With r²SCAN, we obtain for BaNi2Ga3 [Cmcm] a plasma frequency ω_p of 2.98 eV, a r.m.s. Fermi speed of 3.56 ×10⁵ m/s, a ρ_0 × λ of 21.5 ×10⁻¹⁶ Ω m², a lowest Drude plasma frequency of 2.68 eV, an ω_p,max of 3.20 eV and a ρ × λ (best axis) of 16.3 ×10⁻¹⁶ Ω m².